{"compound": "GeSi7", "space_group": "P-43m", "method": "MACE-MPA-0 (machine-learned potential)", "shear modulus (VRH average) [GPa]": 47.52, "VRH-averaged elastic modulus E [GPa]": 119.8, "c11 [GPa]": 124.5, "c12 [GPa]": 63.13, "c44 [GPa]": 63.74}
{"compound": "tetragonal In₂Al₅N₇", "space_group": "No. 119", "method": "PET-OMat-S (machine-learned potential)", "shear modulus (VRH average) [GPa]": 93.24, "VRH-averaged elastic modulus E [GPa]": 235.9, "c11 [GPa]": 320.1, "c12 [GPa]": 49.65, "c13 [GPa]": 135.1, "c33 [GPa]": 228.3}
{"compound": "2H-tungsten diselenide", "space_group": "No. 194", "method": "GFN1-xTB (tight binding)", "shear modulus (VRH average) [GPa]": 40.08, "VRH-averaged elastic modulus E [GPa]": 96.75, "c11 [GPa]": 183.2, "c12 [GPa]": 24.10, "c13 [GPa]": 11.90, "experimental value": "WSe2 (P63/mmc): Young's modulus = 258.6 GPa (monolayer)"}
{"compound": "hexagonal strontium disilicide (SrSi₂)", "space_group": "No. 191", "method": "PET-OMAD-S (machine-learned potential)", "shear modulus (VRH average) [GPa]": 15.93, "VRH-averaged elastic modulus E [GPa]": 43.31, "c11 [GPa]": 78.42, "c12 [GPa]": 72.72, "c13 [GPa]": 19.64, "c33 [GPa]": 89.23}
{"compound": "monoclinic ordered ZnTe₀.₇₅S₀.₂₅", "space_group": "No. 9", "system": "P1 order with 42% unlike pairs", "method": "Stillinger-Weber (force field)", "shear modulus (VRH average) [GPa]": 28.30, "VRH-averaged elastic modulus E [GPa]": 75.46, "largest normal-mode wavenumber at the simulation cell's Brillouin-zone center [1/cm]": 410.1, "relative energy E_rel (reference: Cm ordering) [meV atom⁻¹]": -3.228, "νH": 0.333, "polycrystalline longitudinal elastic wave velocity vl [km/s]": 4.586}
{"compound": "tetragonal TiMoN₂", "space_group": "No. 123", "method": "PET-OMat-S (machine-learned potential)", "shear modulus (VRH average) [GPa]": 84.38, "VRH-averaged elastic modulus E [GPa]": 230.1, "c11 [GPa]": 410.6, "c12 [GPa]": 296.6, "c13 [GPa]": 152.0, "c33 [GPa]": 506.3}
{"compound": "monoclinic CoCuAl₅", "space_group": "No. 8", "method": "SevenNet-l3i5 (machine-learned potential)", "shear modulus (VRH average) [GPa]": 39.00, "VRH-averaged elastic modulus E [GPa]": 104.7, "νH": 0.343, "polycrystalline longitudinal elastic wave velocity vl [km/s]": 6.180, "vt (polycrystal) [km/s]": 3.023, "θD from the mean sound velocity [K]": 416.4}
{"compound": "CoNiCu", "space_group": "Imm2", "method": "PET-OMat-S (machine-learned potential)", "shear modulus (VRH average) [GPa]": 75.12, "VRH-averaged elastic modulus E [GPa]": 197.8, "νH": 0.316, "polycrystalline longitudinal elastic wave velocity vl [km/s]": 5.571, "vt (polycrystal) [km/s]": 2.887, "θD from the mean sound velocity [K]": 431.0}
{"compound": "rhombohedral ZrV₆N₇", "space_group": "No. 148", "method": "PET-OMat-S (machine-learned potential)", "shear modulus (VRH average) [GPa]": 38.83, "VRH-averaged elastic modulus E [GPa]": 110.6, "c11 [GPa]": 363.7, "c12 [GPa]": 165.6, "c13 [GPa]": 181.9, "c33 [GPa]": 382.1}
{"compound": "cubic ordered GaSb₀.₂₅P₀.₇₅", "space_group": "No. 215", "method": "PET-OMAD-S (machine-learned potential)", "shear modulus (VRH average) [GPa]": 40.66, "VRH-averaged elastic modulus E [GPa]": 102.0, "c11 [GPa]": 106.9, "c12 [GPa]": 50.65, "c44 [GPa]": 52.03, "νH": 0.255}
{"compound": "cubic ordered AlP₀.₅As₀.₅", "space_group": "No. 216", "method": "SevenNet-l3i5 (machine-learned potential)", "shear modulus (VRH average) [GPa]": 35.60, "VRH-averaged elastic modulus E [GPa]": 92.64, "largest normal-mode wavenumber at the simulation cell's Brillouin-zone center [1/cm]": 396.2, "relative energy E_rel (reference: P-4m2 ordering) [meV atom⁻¹]": 1.786}
{"compound": "simple cubic arsenic", "method": "PBEsol", "remark": "doubtful: the k-mesh, or the interpolation on it, may be too coarse", "shear modulus (VRH average) [GPa]": 41.26, "VRH-averaged elastic modulus E [GPa]": 107.0, "c11 [GPa]": 195.3, "c12 [GPa]": 33.56, "experimental value": "As (R-3m): Young's modulus = 39 GPa"}